Calculated properties

* reaction Cu(hfac)2(g) + 2 [Al(N(CH3)2)3]2(g) + 4 H2(g) → CuAl2(s) + 2 Al(N(CH3)2)2(hfac)(g) + 8 HN(CH3)2(g), hfac: hexafluoroacetylacetonate: r²SCAN+rVV10//rev-vdW-DF2 (remark: this method missed its lab check, putting depositions too far uphill) ZPE-uncorrected reaction energy (electronic energies only) 0.71 eV, free energy change of the reaction at 200 °C, 1 bar of each gas -2.12 eV, free energy change of the reaction at 300 °C, 1 bar of each gas -2.82 eV, free energy change of the reaction at 400 °C, 1 bar of each gas -3.50 eV